Calculations on Br5 Li2 Ni1 (space group Cm) (+1.6% biaxial strain in (010), no Poisson relaxation) with r²SCAN yield a net moment of 0.0 μB/atom.